compound & case & functional & remark & segregation energy from the film's middle (negative if favorable) [eV per La] \\
\hline
isolated slab with 6 metal-atom layers built from bulk P42/nmc ZrO$_2$ in the (101) orientation & indexed on a 3.6 × 3.6 × 5.2 Å cell, with 2 H2O taken up on each face, doped with 1 La for Zr and 1 interstitial H per 45 Å² cell, dopants in the second cation layer & LDA on r2SCAN+rVV10 geometries & the same calculation in r2SCAN+rVV10 missed its lab check & -0.782 \\
substrate-free Hf$_{0.5}$Zr$_{0.5}$O$_2$ film 6 cation layers thick, cut parallel to the (001) plane of the antipolar Pbca crystal & indexed on a 10.0 × 5.2 × 5.1 Å cell, Hf and Zr in alternate planes, bare, doped with 1 La for Hf and 1 interstitial H per 53 Å² cell, dopants in the outermost cation layer & r2SCAN on r2SCAN+rVV10 geometries & the same calculation in r2SCAN+rVV10 missed its lab check; includes a lasting rearrangement of the host; includes a rearrangement of a face with the dopants in the middle & -2.865 \\